Calculated properties

HSE06 on r2SCAN geometries predicts that an O atom (bonded to 2 In and 1 Zn; 3.25 Å from the defect) at interstitial H (charge +1; as a hydroxyl; nearest metals Ga at 2.5 Å, In at 2.7 Å, Zn at 3.0 Å, In at 3.2 Å and Ga at 3.6 Å) in amorphous InGaZnO$_{4}$ generated with a cooling rate of 270 K/ps (remark: such values missed their lab check; a learned potential made the glass) has a ¹⁷O quadrupole coupling constant (C_Q) of 5.87 MHz.